Calculated properties

r2SCAN+rVV10 run on rhombohedral NaTlAl₂Cl₈ (space group R3̄, #148) finished: stiffness matrix element C11 = 31.2 GPa, stiffness matrix element C12 = 15.1 GPa, stiffness matrix element C13 = 11.1 GPa, stiffness matrix element C33 = 26.5 GPa, stiffness matrix element C44 = 9.2 GPa, stiffness matrix element C14 = 1.2 GPa
DFT-r2SCAN run on tetragonal Ti₂WGa (space group P4/mmm, #123) finished: stiffness matrix element C11 = 257 GPa, stiffness matrix element C12 = 129 GPa, stiffness matrix element C13 = 109 GPa, stiffness matrix element C33 = 233 GPa, stiffness matrix element C44 = 85.4 GPa, stiffness matrix element C66 = 91.1 GPa
DFT-r2SCAN run on tetragonal Ni₅Ga₂Si (space group I4/mmm, #139) finished: stiffness matrix element C11 = 281 GPa, stiffness matrix element C12 = 135 GPa, stiffness matrix element C13 = 184 GPa, stiffness matrix element C33 = 240 GPa, stiffness matrix element C44 = 109 GPa, stiffness matrix element C66 = 99.7 GPa
r2SCAN+U run on CuMn2Ti3(PO4)6 (space group P1) finished: stiffness matrix element C24 = 17.3 GPa, stiffness matrix element C25 = 9.4 GPa, stiffness matrix element C26 = 14.4 GPa, stiffness matrix element C34 = 0.1 GPa, stiffness matrix element C35 = -16.8 GPa, stiffness matrix element C36 = -3.7 GPa
DFT-r2SCAN run on orthorhombic LaAu₃Al₃ (space group Pmmn, #59) finished: stiffness matrix element C11 = 173 GPa, stiffness matrix element C12 = 96.3 GPa, stiffness matrix element C13 = 79.1 GPa, stiffness matrix element C22 = 124 GPa, stiffness matrix element C23 = 74.4 GPa, stiffness matrix element C33 = 185 GPa
r2SCAN+rVV10 run on monoclinic C₆H₁₀EuN₃O₁₁P₂ (space group C2/c, #15) finished: stiffness matrix element C11 = 87.3 GPa, stiffness matrix element C12 = 16.7 GPa, stiffness matrix element C13 = 12.2 GPa, stiffness matrix element C22 = 49.0 GPa, stiffness matrix element C23 = 13.4 GPa, stiffness matrix element C33 = 73.8 GPa
DFT-r2SCAN run on orthorhombic Sc₂Pt₃Si₂ (space group Pbam, #55) finished: stiffness matrix element C44 = 102 GPa, stiffness matrix element C55 = 106 GPa, stiffness matrix element C66 = 110 GPa
DFT-r2SCAN run on monoclinic Ta₅Cr (space group C2/m, #12) finished: stiffness matrix element C11 = 281 GPa, stiffness matrix element C12 = 163 GPa, stiffness matrix element C13 = 161 GPa, stiffness matrix element C22 = 272 GPa, stiffness matrix element C23 = 164 GPa, stiffness matrix element C33 = 290 GPa
DFT-r2SCAN run on tetragonal TbNi₂P₂ (space group I4/mmm, #139) finished: stiffness matrix element C11 = 287 GPa, stiffness matrix element C12 = 73.5 GPa, stiffness matrix element C13 = 111 GPa, stiffness matrix element C33 = 255 GPa, stiffness matrix element C44 = 116 GPa, stiffness matrix element C66 = 68.0 GPa
DFT-r2SCAN run on monoclinic Y₂CuSn₂ (space group C2/m, #12) finished: stiffness matrix element C11 = 137 GPa, stiffness matrix element C12 = 51.6 GPa, stiffness matrix element C13 = 30.5 GPa, stiffness matrix element C22 = 124 GPa, stiffness matrix element C23 = 66.2 GPa, stiffness matrix element C33 = 140 GPa
r2SCAN+U run on orthorhombic AgMnVO₄ (space group Pnma, #62) finished: stiffness matrix element C44 = 25.9 GPa, stiffness matrix element C55 = 39.1 GPa, stiffness matrix element C66 = 33.0 GPa
DFT-r2SCAN run on NiRuGa2 (space group Fm-3m) finished: stiffness matrix element C11 = 252 GPa, stiffness matrix element C12 = 175 GPa, stiffness matrix element C44 = 93.4 GPa
r2SCAN+rVV10 run on monoclinic Ba₂CaP₂ (space group P2₁/c, #14) finished: stiffness matrix element C11 = 53.3 GPa, stiffness matrix element C12 = 29.5 GPa, stiffness matrix element C13 = 22.0 GPa, stiffness matrix element C22 = 49.0 GPa, stiffness matrix element C23 = 27.8 GPa, stiffness matrix element C33 = 64.0 GPa
r2SCAN+rVV10 run on monoclinic Ba₂P₂S₆ (space group P2₁/c, #14) finished: stiffness matrix element C11 = 54.8 GPa, stiffness matrix element C12 = 18.5 GPa, stiffness matrix element C13 = 26.0 GPa, stiffness matrix element C22 = 28.7 GPa, stiffness matrix element C23 = 25.0 GPa, stiffness matrix element C33 = 56.2 GPa
DFT-r2SCAN run on tetragonal LaY₂AlC (space group P4/mmm, #123) finished: stiffness matrix element C11 = 157 GPa, stiffness matrix element C12 = 42.6 GPa, stiffness matrix element C13 = 27.0 GPa, stiffness matrix element C33 = 134 GPa, stiffness matrix element C44 = 46.7 GPa, stiffness matrix element C66 = 62.2 GPa
r2SCAN+U run on NiGa2SnO6 (space group R3) finished: stiffness matrix element C11 = 355 GPa, stiffness matrix element C12 = 168 GPa, stiffness matrix element C13 = 124 GPa, stiffness matrix element C33 = 309 GPa, stiffness matrix element C44 = 78.1 GPa, stiffness matrix element C14 = 15.2 GPa
r2SCAN+U run on CoAs2Te2O10 (space group P-1) finished: stiffness matrix element C24 = -4.4 GPa, stiffness matrix element C25 = 8.9 GPa, stiffness matrix element C26 = 34.8 GPa, stiffness matrix element C34 = -25.3 GPa, stiffness matrix element C35 = -12.8 GPa, stiffness matrix element C36 = -1.4 GPa
DFT-r2SCAN run on tetragonal LaPdPtGa₂ (space group P4/nmm, #129) finished: stiffness matrix element C11 = 167 GPa, stiffness matrix element C12 = 77.4 GPa, stiffness matrix element C13 = 110 GPa, stiffness matrix element C33 = 142 GPa, stiffness matrix element C44 = 27.4 GPa, stiffness matrix element C66 = -0.9 GPa
DFT-r2SCAN run on trigonal Pt₃Cu₂Zn (space group P3̄m1, #164) finished: stiffness matrix element C11 = 329 GPa, stiffness matrix element C12 = 167 GPa, stiffness matrix element C13 = 135 GPa, stiffness matrix element C33 = 359 GPa, stiffness matrix element C44 = 49.8 GPa, stiffness matrix element C14 = 43.6 GPa
DFT-r2SCAN run on tetragonal CaIrSi (space group P4/nmm, #129) finished: stiffness matrix element C11 = 218 GPa, stiffness matrix element C12 = 74.9 GPa, stiffness matrix element C13 = 47.7 GPa, stiffness matrix element C33 = 73.6 GPa, stiffness matrix element C44 = 48.3 GPa, stiffness matrix element C66 = 111 GPa
DFT-r2SCAN run on orthorhombic Y₃Si (space group Pnma, #62) finished: stiffness matrix element C44 = 32.6 GPa, stiffness matrix element C55 = 42.8 GPa, stiffness matrix element C66 = 50.3 GPa
r2SCAN+rVV10 run on monoclinic Hg₂P₂Se₆ (space group C2/c, #15) finished: stiffness matrix element C11 = 60.6 GPa, stiffness matrix element C12 = 23.6 GPa, stiffness matrix element C13 = 7.4 GPa, stiffness matrix element C22 = 81.2 GPa, stiffness matrix element C23 = 8.0 GPa, stiffness matrix element C33 = 33.9 GPa
r2SCAN+rVV10 run on monoclinic La₆SeS₅ (space group C2/m, #12) finished: stiffness matrix element C46 = 32.2 GPa
DFT-r2SCAN run on orthorhombic Fe₇Co (space group Pmmm, #47) finished: stiffness matrix element C44 = 43.6 GPa, stiffness matrix element C55 = 118 GPa, stiffness matrix element C66 = 107 GPa